Calculated properties

wurtzite AlN, tantalum atom occupying an aluminum lattice site, charge 0, spin 1, about C3v symmetry, nucleus: Al with 4 N at 1.89 to 1.97 Å, 4.62 Å from the atom with the most spin by r2SCAN on HSE06 geometries (remark: the isotropic part lacks core polarization) → isotropic component of the aluminum-27 hyperfine interaction -1.02 MHz, ²⁷Al anisotropic hyperfine constant b (A∥ = a + 2b) 0.01 MHz
α-Al₂O₃, interstitial rhodium, charge +1, spin 1, about S6 symmetry, nucleus: Al with 6 O at 1.83 to 1.98 Å, 3.7 Å from the atom with the most spin, mean of 6 alike by r2SCAN on HSE06 geometries (remark: the isotropic part lacks core polarization) → isotropic component of the aluminum-27 hyperfine interaction 3.42 MHz, ²⁷Al anisotropic hyperfine constant b (A∥ = a + 2b) 0.56 MHz
beta-Ga₂O₃, aluminum–titanium complex (Al(Ga)–Ti(Ga)), charge 0, spin 1/2, on the Ga site with 6 O at a mean 2.00 Å and the Ga site with 6 O at a mean 2.00 Å, about C1 symmetry, nucleus: Al with 6 O at 1.87 to 2.00 Å, part of the defect, 3.04 Å from the atom with the most spin by PBEsol on HSE06 geometries (remark: rough, as it's sensitive to the k-mesh; the isotropic part lacks core polarization) → isotropic component of the aluminum-27 hyperfine interaction 46.8 MHz, ²⁷Al anisotropic hyperfine constant b (A∥ = a + 2b) 0.81 MHz
HfZrO₄ (Pc), aluminum–lanthanum complex (Al(Zr)–La(Hf)), polar orthorhombic phase, Hf and Zr in alternate (001) planes, charge -1, spin 1/2, about C1 symmetry, nucleus: Al with 5 O at 1.84 to 1.99 Å, part of the defect, 1.88 Å from the atom with the most spin by PBEsol on HSE06 geometries (remark: this charge is never the stable one; the isotropic part lacks core polarization) → isotropic component of the aluminum-27 hyperfine interaction -8.92 MHz, ²⁷Al anisotropic hyperfine constant b (A∥ = a + 2b) 0.98 MHz